Calculated properties

| Compound | Space group | Method | Formation energy [eV per atom] |
|---|---|---|---|
| TaReTe4 | Pc, no. 7 | r²SCAN+rVV10 | -0.3 |